First-principles data

PBEsol on HSE06 geometries gives Au on Si's site in β-Si3N4 (P63/m) (charge +1, spin 1, about C1 symmetry, nucleus: N with 2 Si at 1.76 to 1.77 Å and 1 Au at 1.94 Å, with the most spin) (remark: the sign means little, as η is near 1) a quadrupole coupling eQVzz/h of ¹⁴N of -1.42 MHz.